Computed values

[DFT (PBEsol)] titanium disilicide (TiSi2), (001)-oriented film, roughly 11 Å in thickness, outermost Ti sites occupied by Ni: mean distance to the nearest neighbour = 2.406 Å, height between the outermost atoms = 8.625 Å, distance from a replaced site to the nearest atom of the rest of the film = 2.253 Å
[DFT (PBEsol)] Ge3N8Si3 (P-6, hexagonal), point defect In_Ge, 1/6 substitution: lattice constant a = 7.957 Å, lattice constant c = 3.023 Å, mean distance from the doped site to its 4 nearest neighbours = 2.033 Å, change in volume per atom = 3.381 %
[DFT (PBE)] AuCuSb2, (10-10)-oriented film, roughly 11 Å in thickness, outermost Sb sites occupied by Ag: mean distance to the nearest neighbour = 2.659 Å, height between the outermost atoms = 8.963 Å, distance from a replaced site to the nearest atom of the rest of the film = 2.630 Å
[DFT (PBEsol)] hafnium zirconate (HfZrO4) (Pc, monoclinic), point defect La_Zr, 1/4 substitution: net spin moment of the cell = 0.999 μB, largest spin moment on one atom = 0.165 μB
[DFT (PBEsol)] Cl2CsK (P2_1/m, monoclinic), point defect v_Cl (q = 0) (7-fold site), 32 atoms per supercell: largest shift of a host atom = 0.144 Å
[LAK] Cd4O2S2SbY (P4/mmm, tetragonal): density of states within about 0.4 eV of the Fermi level = 0.090 states/eV per atom
[PBE+D3(BJ)] Mg3ZnO4 (P4/mmm), (110) surface, 8.5 Å film: electron affinity = 2.4 eV
[r2SCAN meta-GGA] C2Si3Sn (P3m1, trigonal): volume = 16 Å³/atom
[DFT (PBE)] ScN, (001) film, about 11 Å thick, with Y for the outermost Sc: electron affinity = 2.2 eV
[DFT (PBEsol)] NbCrN (P4/nmm), (100) surface, 6.0 Å film: mean distance to the nearest neighbour = 1.990 Å, distance between the film's outermost nuclei = 4.609 Å, shortest distance between two atoms = 1.905 Å
[DFT (PBEsol)] (001) CrN5Nb4 surface (I4/mmm, tetragonal), 11.0-Å-thick slab (remark: not the ground state; doubtful): surface energy = 1.3 J/m2
[MACE-MPA-0 (machine-learned potential)] C2Ge5Si3 (R3m, rhombohedral): volume = 18 Å³/atom
[DFT (PBE)] (100) Bi2MgTiZr2 surface (Immm, orthorhombic), 6.3-Å-thick slab (remark: doubtful: the cell's symmetry or starting geometry may have kept it from a lower structure): mean distance to the nearest neighbour = 2.927 Å, distance between the film's outermost nuclei = 4.943 Å, shortest distance between two atoms = 2.801 Å
[MACE-MPA-0 (machine-learned potential)] PbSn2O3 (P21/m): volume = 20 Å³/atom
[PBE+D3(BJ)] BiIn2Sb (P4mm, tetragonal), nanosheet, 2 ML: work function = 4.7 eV
[PBE+D3(BJ)] Hf3S5Se (R3): hole mass (harmonic mean over directions) = 0.623 m_e, shear modulus (Hill average) = 27.99 GPa, Young's modulus (Hill average) = 67.75 GPa, elastic constant C11 = 140.9 GPa, elastic constant C12 = 26.21 GPa
[PET-OMAD-S (machine-learned potential)] Co2NbS2Sb (Pmn2_1, orthorhombic), point defect v_Sb (q = 0), 24-atom cell, chemical potentials of the pure elements: defect formation energy = 2.0 eV
[PBE+D3(BJ)] H2O6V2Zr (P-3m1, trigonal), nanosheet, 2 ML: ionization energy = 7.8 eV
[DFT-LDA] Al2IrRhRu2Ti2 (I4mm, tetragonal): density of states within about 0.4 eV of the Fermi level = 0.321 states/eV per atom
[DFT (PBE)] H4HfV (R-3m, rhombohedral): density of states within about 0.4 eV of the Fermi level = 0.480 states/eV per atom, spin polarisation near the Fermi level = 7.45 %, largest spin moment on one atom = 0.765 μB
[r2SCAN meta-GGA] Sb4SeTe5 (Cm), (010) surface, 8.5 Å film: ionization energy = 5.0 eV
[r2SCAN meta-GGA] (100) Au9HgSn2 surface (C2, monoclinic), 4.4-Å-thick slab: work function = 4.7 eV
[DFT (PBE)] GeNiRuSi (Pm, monoclinic): volume = 14 Å³/atom
[rSCAN] AlInTe2 (P-6m2, hexagonal): mean electron mass = 0.36 m_e